r2SCAN meta-GGA predicts that orthorhombic Ba7TiN6 (Pbcn) has an electron m* (∥ c) of 0.64 m_0, an electron m* (∥ a) of 1.4 m_0 and an electron effective mass along b of 2.2 m_0.
r2SCAN + spin-orbit coupling predicts that Al2UO6 (C2/m) has a r2SCAN+SOC band gap of 1.67 eV.